formula	space group	method	remark	enthalpy of mixing ΔH_mix from the P-4m2 end members RbCuTiN2 and RbCuTiP2 [meV atom⁻¹]
Rb2Cu2Ti2PN3	Fmm2	MACE-MPA-0 (machine-learned potential)	doubtful: the cell and its end members may not have kept one structure	-7.491